DFT results

1. BaRh2Sb2 (space group I4/mmm): r2SCAN volume 25 Å³/atom